Computed values

A substitutional Y dopant in diamond (C) (charge 0, spin 1/2, about Cs symmetry, nucleus: C with 4 C at 1.50 to 1.56 Å, 2.16 Å from the atom with the most spin, mean of 2 alike) was studied in HSE06, where its isotropic ¹³C hyperfine coupling a equals 8.65 MHz, its axial ¹³C hyperfine coupling b (A∥ = a + 2b) equals 1.54 MHz, its net spin on the atom (in its Voronoi cell) equals 0.009 electrons, its net s spin on the atom (in its PAW sphere) equals 0.001 electrons and its net p spin on the atom (in its PAW sphere) equals 0.004 electrons. Pd on Si's site in 4H-SiC (P63mc) (4H polytype, charge -1, spin 3/2, on the hexagonal site of Si, about C3v symmetry, nucleus: C with 4 Si at 1.88 to 1.89 Å, 4.77 Å from the atom with the most spin, mean of 3 alike) was studied in r2SCAN on HSE06 geometries (remark: in a test radical the isotropic part was over 25% off the all-electron value), where its isotropic ¹³C hyperfine coupling a equals 6.06 MHz and its axial ¹³C hyperfine coupling b (A∥ = a + 2b) equals 1.00 MHz.